Calculated properties

HSE06 run on orthorhombic Mg7V8O15 [Immm, no. 71] finished: calculated electronic band gap = 2.87 eV
r2SCAN run on orthorhombic ordered Mg0.5Zn0.5S [Pna2_1, no. 33], neutral zinc-site vacancy finished: vacancy-induced Δμ_tot = 2 μ_B
r²SCAN+rVV10 run on rhombohedral ordered ZrSe0.5S1.5 [R-3m, no. 166] finished: modulus of elasticity in shear = 30 GPa, modulus of elasticity = 74 GPa
r2SCAN run on Zn5O4F2 [Pmn21] finished: magnetization M = 0.00 Bohr magnetons per atom
r2SCAN run on monoclinic LuBi2ScO8 [C2/c, no. 15] finished: volume per atom = 12.8 Å^3/atom
r²SCAN+U+rVV10 run on rhombohedral LiTiV2F15 [R3c, no. 161] finished: calculated electronic band gap = 1.70 eV
HSE06 run on Co2RuO6 [R-3] finished: calculated electronic band gap = 2.19 eV
r2SCAN run on rhombohedral Sr2Y2Cu5Al [R3m, no. 160] finished: ρ = 4.84 g cm⁻³, E_compound − E_competing phases = 32 meV/atom, cohesive energy per atom = 3.71 eV per atom, Fermi-level density of states = 0.57 per eV per atom
r2SCAN run on CsPd2As2 [Pnma] finished: magnetization M = 0.00 Bohr magnetons per atom
r²SCAN+rVV10 run on monoclinic SiSeS [P2_1/c, no. 14] finished: ρ = 3.08 g cm⁻³, E_compound − E_competing phases = 6 meV/atom, cohesive energy per atom = 4.14 eV per atom [observed: SiSeS (phase not stated): density 2.67 g/cm³ (orthorhombic, shock-synthesised, X-ray density)]
r2SCAN run on Ca4CdS5 [R-3m] finished: magnetization M = 0.00 Bohr magnetons per atom
r2SCAN run on monoclinic Sn5O6 [Cc, no. 9] finished: enthalpy of formation = -1.50 eV per atom